Within r2SCAN, HfCuNi in I4mm (in the unit cell of HfPdNi) is found to have an intrinsic resistivity at 300 K of 20 micro-ohm cm.